HISS predicts that a (11-20)-oriented surface of Al3GaAs3Sb [No. 156] (10.2 Å thick layer) has a calculated band-gap energy of 1.89 eV.